First-principles data

Formula  Case  Functional  Remark  Result
P at an W site in a-W$_{2}$N  averaged over the different sites  r2SCAN  not checked against measurements; a learned potential made the glass  formation energy of the substitutional atom, bulk P and W references -0.53 eV
Pt in place of one Si atom in the top plane of the Si-terminated C54-TiSi2(111) surface  axes a < b < c  RPBE on rescaled rev-vdW-DF2 geometries  the same calculation in rev-vdW-DF2 missed its lab check on pure metals; the clean surface is partly reconstructed; metastable, as the impurity lies lower away from the site  formation energy of substitutional Pt on the Si site (referenced to the elemental solids) 0.02 eV; segregation energy ΔE$_{seg}$ referenced to a like site 4.4 Å beneath the surface (negative values favour this site) -0.19 eV
Cu_Ru in Ru(10$\bar{1}$0) (site depth 3.0 Å)  -  rev-vdW-DF2  this method missed its lab check on pure metals  formation energy of substitutional Cu on the Ru site (referenced to the elemental solids) 0.98 eV; segregation energy ΔE$_{seg}$ referenced to a like site 4.6 Å beneath the surface (negative values favour this site) 0.13 eV
Br_Si defect 5.0 Å beneath the Ni/Si-terminated (010) surface of NiSi  cell edges b₀ < a₀ < c₀  rev-vdW-DF2  this method missed its lab check on pure metals  ΔE for host + HBr(g) → host with Br replacing one Si + ½ H$_{2}$(g) + Si(s) 3.10 eV
Sb substituting for one Si atom at a depth of 4.4 Å in Si-terminated tetragonal MoSi$_{2}$(112)  -  BEEF-vdW on rescaled rev-vdW-DF2 geometries  the same calculation in rev-vdW-DF2 missed its lab check on pure metals  substitution energy of Sb for Si (Sb referenced to gas-phase SbH$_{3}$ minus 3/2 H$_{2}$, Si to solid Si) 0.51 eV
Ni_Rh in Rh(111) (site depth 4.3 Å)  -  BEEF-vdW on rescaled rev-vdW-DF2 geometries  the same calculation in rev-vdW-DF2 missed its lab check on pure metals  E$_{sub}$ (Ni replacing Rh, vs. solid Rh and FM solid Ni) 0.27 eV
F in place of one Mo atom 0.7 Å below the stepped Mo(321) surface  F relaxes off the site  RPBE on rescaled rev-vdW-DF2 geometries  the same calculation in rev-vdW-DF2 missed its lab check on pure metals; metastable, as the impurity lies lower away from the site  ΔE for host + HF(g) → host with F replacing one Mo + ½ H$_{2}$(g) + Mo(s) 0.32 eV; segregation energy ΔE$_{seg}$ referenced to a like site 4.0 Å beneath the surface (negative values favour this site) -3.73 eV
Nb(110) with one top-layer Nb atom replaced by Br  Br moves off-site on relaxation  BEEF-vdW on rescaled rev-vdW-DF2 geometries  the same calculation in rev-vdW-DF2 missed its lab check on pure metals; metastable, as the impurity lies lower away from the site  ΔE for host + HBr(g) → host with Br replacing one Nb + ½ H$_{2}$(g) + Nb(s) -1.41 eV; segregation energy ΔE$_{seg}$ referenced to a like site 4.6 Å beneath the surface (negative values favour this site) -3.27 eV
Ge_Rh defect 4.3 Å beneath the Al/Rh-terminated (110) surface of RhAl  -  rev-vdW-DF2  this method missed its lab check on pure metals  formation energy of substitutional Ge on the Rh site (referenced to the elemental solids) 3.64 eV
substitutional Pt on one Al site 4.7 Å below the Al-terminated θ-CuAl$_{2}$(001) surface  -  BEEF-vdW on rescaled rev-vdW-DF2 geometries  the same calculation in rev-vdW-DF2 missed its lab check on pure metals  formation energy of substitutional Pt on the Al site (referenced to the elemental solids) -1.02 eV
Ti in place of one Al atom in the top plane of the Al/Sc-terminated Al3Sc(111) surface  -  r2SCAN+rVV10 on rescaled rev-vdW-DF2 geometries  the same calculation in rev-vdW-DF2 missed its lab check on pure metals; not fully relaxed; magnetic, but relaxed without spin  formation energy of substitutional Ti on the Al site (referenced to the elemental solids) 1.02 eV; segregation energy ΔE$_{seg}$ referenced to a like site 4.9 Å beneath the surface (negative values favour this site) 0.11 eV
Cl_Cu in Cu(110) (site depth 2.5 Å)  -  RPBE on rescaled rev-vdW-DF2 geometries  the same calculation in rev-vdW-DF2 missed its lab check on pure metals  ΔE for host + HCl(g) → host with Cl replacing one Cu + ½ H$_{2}$(g) + Cu(s) 2.55 eV; segregation energy ΔE$_{seg}$ referenced to a like site 3.7 Å beneath the surface (negative values favour this site) -0.06 eV
Nb_Si in CoSi$_{2}$(111) (Si termination, depth 6.1 Å)  -  r2SCAN+rVV10 on rescaled rev-vdW-DF2 geometries  the same calculation in rev-vdW-DF2 missed its lab check on pure metals; the thin clean slab is slightly more stable with its upper planes slid  formation energy of substitutional Nb on the Si site (referenced to the elemental solids) 0.61 eV
stepped Ir(211) with one Ir atom at a depth of 4.6 Å replaced by Br  -  RPBE on rescaled rev-vdW-DF2 geometries  the same calculation in rev-vdW-DF2 missed its lab check on pure metals  ΔE for host + HBr(g) → host with Br replacing one Ir + ½ H$_{2}$(g) + Ir(s) 5.38 eV
Ge_Si in NiSi$_{2}$(111) (Si termination, depth 1.4 Å)  -  rev-vdW-DF2  this method missed its lab check on pure metals  formation energy of substitutional Ge on the Si site (referenced to the elemental solids) 0.53 eV; segregation energy ΔE$_{seg}$ referenced to a like site 4.6 Å beneath the surface (negative values favour this site) 0.10 eV
Br_Co defect 0.2 Å beneath the Al/Co-terminated (110) surface of CoAl  Br moves off-site on relaxation  RPBE on rescaled rev-vdW-DF2 geometries  the same calculation in rev-vdW-DF2 missed its lab check on pure metals  substitution energy with Br referenced to HBr(g) − ½ H$_{2}$(g) and Co to ferromagnetic bulk Co -0.78 eV; segregation energy ΔE$_{seg}$ referenced to a like site 4.1 Å beneath the surface (negative values favour this site) -6.74 eV